Calculations on P-substituted 3C-SiC (F-43m) at a doping level of 1.5×10²¹ atoms/cm³ (3.12% of C lattice positions) (without spin-orbit coupling, periodic arrangement of neutral dopant atoms, undoped bulk r2SCAN cell dimensions) with LAK on r2SCAN geometries (remark: not checked against measurements) yield a doping-induced shift of the lowest level of the split conduction band edge of -0.387 eV, a spectral weight of the lowest sublevel of the split CBM of 33 %, a doping-induced shift of the second-lowest level of the split conduction band edge of -0.042 eV and an unfolding weight of the second CBM sublevel in order of increasing energy of 66 %.
Calculations on diamond-structure Ge (Fd-3m) in which Bi replaces 0.463% of the atoms (N_Bi = 2.0×10²⁰ cm⁻³) (periodic neutral impurities, r2SCAN lattice of the undoped host, spin-orbit coupling neglected, conduction band minimum taken at the L point) with TASK on r2SCAN geometries (remark: not checked against measurements) yield a doping-induced shift of the lowest level of the split conduction band edge of -0.111 eV, a spectral weight of the lowest sublevel of the split CBM of 23 %, a doping-induced shift of the second-lowest level of the split conduction band edge of -0.015 eV and an unfolding weight of the second CBM sublevel in order of increasing energy of 75 %.
With r2SCAN meta-GGA, we obtain for diamond-structure Ge (Fd-3m) in which P replaces 0.463% of the atoms (N_P = 2.0×10²⁰ cm⁻³) (periodic neutral impurities, r2SCAN lattice of the undoped host, spin-orbit coupling neglected, conduction band minimum taken at the L point) (remark: not checked against measurements) a doping-induced shift of the lowest level of the split conduction band edge of -0.084 eV, a spectral weight of the lowest sublevel of the split CBM of 24 %, a doping-induced shift of the second-lowest level of the split conduction band edge of -0.022 eV and an unfolding weight of the second CBM sublevel in order of increasing energy of 74 %.
Calculations on bismuth-doped 4H-SiC (P6_3mc) containing 1.0×10²¹ cm⁻³ of substitutional Bi_Si (2.08% of that sublattice) (charge-neutral periodic doping, quasicubic site bonded to 4 carbon atoms, cell fixed to the undoped r2SCAN lattice, dopant site symmetry 3m, no spin-orbit interaction) with r2SCAN meta-GGA (remark: not checked against measurements; another form is close in energy, and other methods may prefer it; its carriers are neither clearly free nor bound) yield an energy change from undoped to doped crystal for the lowest majority-spin sublevel of the conduction band minimum of -0.546 eV, a spectral weight of the lowest majority-spin level of the split conduction band minimum of 11 %, a ΔE on doping (2nd-lowest sublevel of the split CB edge, majority spin) of -0.063 eV, a spectral weight of the second-lowest level into which the conduction band edge splits (majority spin) of 65 %, a shift on doping of the third-lowest level into which the conduction band edge splits (majority spin) of 0.050 eV and a spectral weight of the third-lowest level into which the conduction band edge splits (majority spin) of 18 %.
With LAK on r2SCAN geometries, we obtain for P63mc 4H-SiC with 0.781% substitution of C by As (3.8×10²⁰ cm⁻³) (ordered neutral h-site dopants, 4 Si neighbors, undoped-host lattice (r2SCAN), site sym. 3m, w/o SOC) (remark: not checked against measurements; another form is close in energy, and other methods may prefer it) a doping-induced shift of the lowest level of the split conduction band edge of -0.216 eV, a spectral weight of the lowest sublevel of the split CBM of 24 %, a doping-induced shift of the second-lowest level of the split conduction band edge of -0.011 eV and an unfolding weight of the second CBM sublevel in order of increasing energy of 72 %.
With HSE06 on r2SCAN+rVV10 geometries, we obtain for 2H-MoS2 (P63/mmc) with Br on 6.25% of the S sites (2.3×10²¹ cm⁻³) (bulk layered crystal, periodic array of neutral dopants, at the undoped r2SCAN+rVV10 lattice, no spin-orbit coupling) (remark: not checked against measurements; the conduction band edge is ill-defined) an energy change from undoped to doped crystal for the lowest majority-spin sublevel of the conduction band minimum of -0.942 eV, a spectral weight of the lowest majority-spin level of the split conduction band minimum of 15 %, a ΔE on doping (2nd-lowest sublevel of the split CB edge, majority spin) of -0.240 eV, a spectral weight of the second-lowest level into which the conduction band edge splits (majority spin) of 33 %, a shift on doping of the third-lowest level into which the conduction band edge splits (majority spin) of -0.190 eV and a spectral weight of the third-lowest level into which the conduction band edge splits (majority spin) of 21 %.
Calculations on Ge (Fd-3m) with Tl on 0.781% of the Ge sites (3.4×10²⁰ cm⁻³) (periodic array of neutral dopants, at the undoped r2SCAN lattice, no spin-orbit coupling, conduction band edge taken at L) with r2SCAN meta-GGA (remark: not checked against measurements) yield a doping-induced shift of the lowest level of the split conduction band edge of 0.015 eV, a spectral weight of the lowest sublevel of the split CBM of 74 %, a doping-induced shift of the second-lowest level of the split conduction band edge of 0.070 eV and an unfolding weight of the second CBM sublevel in order of increasing energy of 20 %.
Calculations on 4H-SiC (P63mc) with P on 1.56% of the C sites (7.6×10²⁰ cm⁻³) (periodic array of neutral dopants, site beside 4 Si (hexagonal), at the undoped r2SCAN lattice, site symmetry 3m, no spin-orbit coupling) with HSE06 on r2SCAN geometries (remark: not checked against measurements; another form is close in energy, and other methods may prefer it) yield a doping-induced shift of the lowest level of the split conduction band edge of -0.250 eV, a spectral weight of the lowest sublevel of the split CBM of 28 %, a doping-induced shift of the second-lowest level of the split conduction band edge of -0.035 eV and an unfolding weight of the second CBM sublevel in order of increasing energy of 72 %.
With HSE06 on r2SCAN geometries, we obtain for Te-substituted 3C-SiC (F-43m) at a doping level of 1.5×10²¹ atoms/cm³ (3.12% of C lattice positions) (without spin-orbit coupling, periodic arrangement of neutral dopant atoms, undoped bulk r2SCAN cell dimensions) (remark: not checked against measurements) a doping-induced shift of the lowest level of the split conduction band edge of -0.911 eV, a spectral weight of the lowest sublevel of the split CBM of 32 %, a doping-induced shift of the second-lowest level of the split conduction band edge of 0.027 eV and an unfolding weight of the second CBM sublevel in order of increasing energy of 66 %.
With TASK on r2SCAN geometries, we obtain for nitrogen-doped 4H-SiC (P6_3mc) containing 3.0×10²¹ cm⁻³ of substitutional N_C (6.25% of that sublattice) (charge-neutral periodic doping, quasicubic site bonded to 4 silicon atoms, cell fixed to the undoped r2SCAN lattice, dopant site symmetry 3m, no spin-orbit interaction) (remark: not checked against measurements; another form is close in energy, and other methods may prefer it; the conduction band edge is ill-defined) a doping-induced shift of the lowest level of the split conduction band edge of -0.920 eV, a spectral weight of the lowest sublevel of the split CBM of 26 %, a doping-induced shift of the second-lowest level of the split conduction band edge of -0.047 eV and an unfolding weight of the second CBM sublevel in order of increasing energy of 65 %.
With TASK on r2SCAN geometries, we obtain for SiGe (F-43m) with N on 1.56% of the Ge sites (3.7×10²⁰ cm⁻³) (ordered alloy, periodic array of neutral dopants, at the undoped r2SCAN lattice, site symmetry 3m, no spin-orbit coupling) (remark: not checked against measurements; the conduction band edge is ill-defined) a doping-induced shift of the lowest level of the split conduction band edge (minority spin) of -0.181 eV, a minority-spin CB edge spectral weight in the lowest split component of 31 %, an energy shift on doping of the second-lowest component of the split conduction band minimum in the minority-spin channel of 0.059 eV, a share of the conduction-band-edge spectral weight in its second-lowest split component (minority spin) of 40 %, a shift on doping of the third-lowest level into which the conduction band edge splits (minority spin) of 0.141 eV and a spectral weight of the third-lowest level into which the conduction band edge splits (minority spin) of 26 %.
With LAK on r2SCAN geometries, we obtain for 3C-SiC (F-43m) with Sn on 0.926% of the C sites (4.5×10²⁰ cm⁻³) (periodic array of neutral dopants, at the undoped r2SCAN lattice, no spin-orbit coupling) (remark: not checked against measurements) a doping-induced shift of the lowest level of the split conduction band edge of -0.126 eV, a spectral weight of the lowest sublevel of the split CBM of 32 %, a doping-induced shift of the second-lowest level of the split conduction band edge of 0.028 eV and an unfolding weight of the second CBM sublevel in order of increasing energy of 66 %.
With LAK on r2SCAN geometries, we obtain for GaAs (F-43m) with S on 1.56% of the As sites (3.4×10²⁰ cm⁻³) (periodic array of neutral dopants, at the undoped r2SCAN lattice, no spin-orbit coupling) (remark: not checked against measurements) a doping-induced shift of the lowest level of the split conduction band edge of -0.135 eV, a spectral weight of the lowest sublevel of the split CBM of 76 %, a doping-induced shift of the second-lowest level of the split conduction band edge of 0.148 eV and an unfolding weight of the second CBM sublevel in order of increasing energy of 21 %.
Calculations on nitrogen-doped 3C-SiC (F-43m) with [N_Si] = 7.6×10²⁰ cm⁻³ (1.56% of that sublattice) (regular array of uncharged dopant atoms, r2SCAN-optimized cell of the undoped host, site point group 3m, spin-orbit effects omitted) with LAK on r2SCAN geometries (remark: not checked against measurements) yield a doping-induced shift of the lowest level of the split conduction band edge (minority spin) of -0.053 eV, a minority-spin CB edge spectral weight in the lowest split component of 23 %, an energy shift on doping of the second-lowest component of the split conduction band minimum in the minority-spin channel of 0.070 eV, a share of the conduction-band-edge spectral weight in its second-lowest split component (minority spin) of 66 %, a shift on doping of the third-lowest level into which the conduction band edge splits (minority spin) of 0.243 eV and a spectral weight of the third-lowest level into which the conduction band edge splits (minority spin) of 8 %.
Calculations on nitrogen-doped 3C-SiC (F-43m) with [N_Si] = 4.5×10²⁰ cm⁻³ (0.926% of that sublattice) (regular array of uncharged dopant atoms, r2SCAN-optimized cell of the undoped host, site point group 3m, spin-orbit effects omitted) with TASK on r2SCAN geometries (remark: not checked against measurements) yield a doping-induced shift of the lowest level of the split conduction band edge (minority spin) of -0.044 eV, a minority-spin CB edge spectral weight in the lowest split component of 28 %, an energy shift on doping of the second-lowest component of the split conduction band minimum in the minority-spin channel of 0.043 eV and a share of the conduction-band-edge spectral weight in its second-lowest split component (minority spin) of 66 %.
Calculations on 2H-MoSe<sub>2</sub> (P63/mmc) containing 2.0×10²¹ cm⁻³ substitutional Ta_Mo defects (12.5% of Mo sites) (neutral dopants periodically arranged in the layered bulk, cell fixed to the undoped r2SCAN+rVV10 one, spin-orbit interaction omitted) with LAK on r2SCAN+rVV10 geometries (remark: not checked against measurements) yield a doping-induced shift of the lowest level of the split conduction band edge (minority spin) of 0.089 eV, a minority-spin CB edge spectral weight in the lowest split component of 77 %, an energy shift on doping of the second-lowest component of the split conduction band minimum in the minority-spin channel of 0.217 eV and a share of the conduction-band-edge spectral weight in its second-lowest split component (minority spin) of 14 %.